Simulation summary

1. additional N atom in a-W64B20N16, mean over cells, at the highest saddle of the easiest endless path: DFT (r2SCAN) (remark: a learned potential made the glass) nearest-neighbour distance of N 1.62 Å, number of nearest neighbors of N 3.7